Task: estimate the r2SCAN meta-GGA result for AlCuSSe (R3m) (-2.25% (11-20) biaxial strain).
Answer: volume per atom 19.6 Å3/atom

Task: estimate the SevenNet-l3i5 (machine-learned potential) result for Al2B2O7Pb (R32) (remark: without LO-TO splitting).
Answer: highest-frequency Γ mode without LO–TO splitting 1226 cm⁻¹

Q: What does r2SCAN meta-GGA give for F6Li2Sn (P-31m)?
A: The volume per atom is 10.6 Å3/atom.

Task: estimate the PBE+D4 result for ordered Cd0.75Zn0.25Te0.5Se0.5 (Pm) (-0.75% (001) biaxial strain).
Answer: computed E_gap 0.38 eV

Q: What does PET-OMat-S (machine-learned potential) give for Ge2Sb2Se2Te3 (Cm)?
A: The heat of formation is -0.12 eV per atom.

Task: estimate the LDA (VWN) result for CrMoN2 (P-3m1) (at the lattice parameters of WMoN2).
Answer: electronic density of states near the Fermi level (within about 0.2 eV) 0.823 states/eV per atom, average electron speed at the Fermi level 3.874 10⁵ m/s and highest spin magnetic moment among all atomic sites 0.000 μ_B

Task: estimate the DFT (PBEsol) result for CdMg3O6Zn2 (P3m1).
Answer: effective mass of electrons 0.25 m0

Q: What does DFT (PBE) give for C3Ge3Si5Sn (P3m1)?
A: The heat of formation is 0.39 eV per atom.

Task: estimate the PET-OMat-S (machine-learned potential) result for AlGaInSb3 (Imm2).
Answer: softest optical mode frequency at q = 0 (negative if unstable) 43.32 cm⁻¹

Q: What does DFT-LDA give for Nb (Fm-3m) (remark: doubtful: the cell is unstable against strain in DFT)?
A: The c11 is -27.97 GPa, the c12 is 288.7 GPa and the c44 is -75.85 GPa.

Task: estimate the DFT (PBEsol) result for CIn2Pt10S (Pmmm) (under 1.5 GPa).
Answer: electronic density of states near the Fermi level (within about 0.4 eV) 0.394 states/eV per atom

Task: estimate the mBJ result for Ge2Se2SnTe (Imm2) (strained +4.5% in shear between [001] and [100]).
Answer: computed minimum direct band gap 0.506 eV